Calculated properties

A15 V3Ir (space group Pm-3n) by DFT (r2SCAN) => DOS within ~0.4 eV of E<sub>F</sub> 0.720 states/eV per atom
wurtzite magnesium telluride (space group P6<sub>3</sub>mc), (10-10) surface, d<sub>slab</sub> = 8.0 Å by DFT (r2SCAN) (remark: doubtful: it includes the strain energy of another functional's geometry) => surface energy σ 0.3 J/m2
NiPdGe<sub>2</sub> (space group Pmn2<sub>1</sub>) by DFT (PBE) => volume per atom 15 Å³/atom
GeSi<sub>4</sub>C (space group P3m1) by rVV10 => DOS within ~0.4 eV of E<sub>F</sub> 0.121 states/eV per atom
Zr<sub>3</sub>Mg (space group Pm-3m), (111) surface, d<sub>slab</sub> = 7.7 Å by DFT (PBE) => calculated band-gap energy 0.0 eV
GaAlNAs (space group P3m1) by rev-vdW-DF2 => DOS within ~0.4 eV of E<sub>F</sub> 0.091 states/eV per atom
PtRu<sub>5</sub> (space group Pmmn), Ru-site Ni (Ni<sub>Ru</sub>) (next to 1 Pt and 11 Ru), doped with 10% nickel by PBEsol+SOC => DOS within ~0.4 eV of E<sub>F</sub> 1.070 states/eV per atom
NaSi<sub>2</sub>N<sub>3</sub> (space group Cm) by PBE0 => calculated widest DOS gap near the Fermi level E<sub>F</sub> 6.544 eV, calculated E<sub>LUMO</sub> − E<sub>HOMO</sub> 6.544 eV
WC-type NbN (space group P-6m2), (11-20) surface, 7.3 Å film by PW91 => DOS within ~0.2 eV of E<sub>F</sub> 0.540 states/eV per atom
AlInO<sub>3</sub> (space group R3c) by PBE+D3 => conduction-band effective mass 0.27 m0
ordered Mg<sub>0.6</sub>Zn<sub>0.4</sub>O (space group I4/mmm), (110) surface, d<sub>slab</sub> = 6.4 Å by B3LYP => calculated band-gap energy 4.0 eV
MoNbSe<sub>4</sub> (space group Cm), neutral Nb antisite on the Mo site (Nb<sub>Mo</sub>), relative to the pure elements, supercell of 36 atoms by r2SCAN+D3(BJ) (remark: doubtful: it includes the strain energy of another functional's geometry) => defect formation energy -0.7 eV
Na3Ta2SbO9 (space group P-3m1) by SevenNet-l3i5 (machine-learned potential) => isotropic shear modulus μ (Hill approximation) 103.2 GPa, VRH Young's modulus 261.3 GPa, highest Γ-point phonon frequency of the simulation cell 910.3 cm-1, isotropic Poisson ratio (VRH) 0.266, polycrystalline longitudinal elastic wave velocity v<sub>l</sub> 7.253 km s⁻¹, isotropic aggregate V<sub>S</sub> 4.093 km s⁻¹
vanadium(III) chloride (VCl<sub>3</sub>) (space group R-3), 2D slab, 1 layer thick by SevenNet-0 (machine-learned potential) (remark: doubtful: it includes the strain energy of another functional's geometry) => formation enthalpy -1.3 eV per atom
MnMgO<sub>3</sub> ilmenite, Mg-site Zn (Zn<sub>Mg</sub>), sublattice concentration 1/8 by PBE+U => net spin magnetisation per cell 0.000 Bohr magnetons, maximum local spin moment 3.049 Bohr magnetons
ordered Ga<sub>0.375</sub>Al<sub>0.625</sub>Sb<sub>0.375</sub>As<sub>0.625</sub> (space group Cm) by DFT (PBEsol) (remark: doubtful: it includes the strain energy of another functional's geometry) => enthalpy of mixing ΔH<sub>mix</sub> from the Cm end members Ga<sub>3</sub>Al<sub>5</sub>Sb<sub>8</sub> and Ga<sub>3</sub>Al<sub>5</sub>As<sub>8</sub> 30.03 meV atom⁻¹
CdAs (space group Pbca), (001) surface, d<sub>slab</sub> = 8.2 Å by PBE+D4 => ionization potential (IP) 4.5 eV
AgP<sub>2</sub>BiSe<sub>6</sub> (space group R-3), 2D slab, 2 monolayers by r2SCAN+D3(BJ) => ionization potential (IP) 5.7 eV
half-Heusler BiCoZr by DFT (PBE) => calculated band-gap energy 1.0 eV
chalcopyrite cadmium germanium arsenide (space group I-42d) by DFT (r2SCAN) => volume per atom 25 Å³/atom
NiCoB<sub>2</sub> (space group Pmn2<sub>1</sub>), (100) surface, d<sub>slab</sub> = 8.9 Å by RPBE (remark: doubtful: it includes the strain energy of another functional's geometry) => surface energy σ 2.5 J/m2
FeSr<sub>2</sub>H<sub>6</sub> (space group Fm-3m) by hybrid DFT (HSE06) => calculated minimum direct band gap 3.794 eV
Na2Li2TeSe (space group R3m), neutral Se vacancy, 24-atom cell, from the pure elements by SevenNet-l3i5 (machine-learned potential) => defect formation energy 2.9 eV
Ba3Al2Si2 (space group Immm), (100) surface, 10.6 Å film by r2SCAN+rVV10 => DOS within ~0.2 eV of E<sub>F</sub> 0.854 states/eV per atom